{"compound": "CaMgIn intermetallic", "space_group": "P31m, #157", "method": "LDA", "density of states within about 0.4 eV of the Fermi level [states/eV per atom]": 0.593}
{"compound": "SrBiAs (strontium bismuth arsenide)", "space_group": "Cmcm, #63", "system": "(001) surface plane, t_film = 4.3 Å", "method": "HSE12", "computed band gap [eV]": 0.00}
{"compound": "CoPt2Pd2", "space_group": "I4/mmm", "method": "r²SCAN", "volume [Å³/atom]": 14.4}
{"compound": "Ba2Bi2S5 (barium bismuth sulfide)", "space_group": "C2/m, #12", "method": "HSE", "shortest distance between two atoms [Å]": 2.763}
{"compound": "Ta2O5 (tantalum oxide)", "space_group": "Cmmm, #65", "method": "HSE", "computed widest gap near the Fermi level [eV]": 3.591, "computed gap between filled and empty levels [eV]": 3.591, "lab value": "Ta2O5 (phase not stated): band gap = 3.9 eV"}
{"compound": "Ca2Pd2Cu intermetallic", "space_group": "C2/m, #12", "system": "substitutional platinum on the palladium site, substituted fraction x = 1/12", "method": "PET-OMat-S (machine-learned potential)", "substitution energy [eV]": -0.51}
{"compound": "Rb2RuI6 (rubidium ruthenium iodide)", "space_group": "Fm-3m, #225", "system": "(111) surface plane, t_film = 6.4 Å", "method": "PBEsol+SOC", "remark": "doubtful: it includes the strain energy of another functional's geometry", "surface energy [J/m2]": 0.07}
{"compound": "ZrS (zirconium sulfide)", "system": "(100)-oriented slab, roughly 9 angstroms thick", "method": "HISS", "computed band gap [eV]": 0.00}
{"compound": "Cd6SSe5(10-10) surface", "space_group": "P31m, #157", "system": "t_film = 12.8 Å", "method": "HSE12s", "electron affinity [eV]": 4.18}
{"compound": "CuSn3O4 (copper tin oxide)", "space_group": "I4mm, #107", "method": "rev-vdW-DF2", "remark": "doubtful", "volume [Å³/atom]": 17.4}
{"compound": "Ta2WMo2 intermetallic", "space_group": "Fmm2, #42", "system": "(010) surface plane, t_film = 6.8 Å", "method": "optB88-vdW", "remark": "doubtful: it includes the strain energy of another functional's geometry", "surface energy [J/m2]": 2.96}
{"compound": "Mg6YAg4 intermetallic", "space_group": "P-6m2, #187", "system": "neutral magnesium vacancy defect (4-fold site), supercell size: 33 atoms", "method": "r²SCAN", "density of states within about 0.4 eV of the Fermi level [states/eV per atom]": 0.411}
{"compound": "K3F2Br(100) surface", "space_group": "Immm, #71", "system": "t_film = 4.3 Å", "method": "SevenNet-0 (machine-learned potential)", "surface energy [J/m2]": 0.23}
{"compound": "In3BiTe4 (indium bismuth telluride)", "space_group": "I4/mmm, #139", "system": "(100) surface plane, t_film = 15.6 Å", "method": "HSE", "remark": "doubtful: it includes the strain energy of another functional's geometry", "surface energy [J/m2]": 0.22}
{"compound": "AgTeF6(110) surface", "space_group": "Fm-3m, #225", "system": "t_film = 9.1 Å", "method": "r²SCAN", "density of states within about 0.2 eV of the Fermi level [states/eV per atom]": 0.195}
{"compound": "Chevrel-phase Mo3S4", "system": "substitutional fluorine on the sulfur site (4-fold site), substituted fraction x = 1/16", "method": "SCAN+rVV10", "remark": "doubtful: it includes the strain energy of another functional's geometry", "substitution energy [eV]": -1.15}